DFT (PBEsol) predicts that AuScTe2 in P-3m1 has a formation energy of -0.7 eV per atom.
DFT (LDA) gives GaAlAs2 in P1 (P1 order) (remark: doubtful: it includes the strain energy of another functional's geometry) a formation energy of -0.4 eV per atom.
DFT (PBEsol) predicts that HfMoCSi in R3m, rhombohedral has a formation energy of -0.4 eV per atom.
PET-OMat-S (machine-learned potential) gives the Ru-Mo compound RuMo in Pm-3m, cubic a formation energy of 0.3 eV per atom.
DFT (PBE) gives CePt2Si2 in P4/nmm (remark: doubtful: it includes the strain energy of another functional's geometry) a formation energy of -1.1 eV per atom.
DFT (r2SCAN) gives ReSSe in P63mc (remark: doubtful: it includes the strain energy of another functional's geometry) a formation energy of -0.2 eV per atom.
PET-OMat-S (machine-learned potential) predicts that Rb3ZnCl5 (rubidium zinc chloride) in I4/mcm, tetragonal has a formation energy of -1.9 eV per atom.
PET-MAD-S 1.6 (machine-learned potential) gives In6GaTe6Se in R3m, rhombohedral a formation energy of -0.4 eV per atom.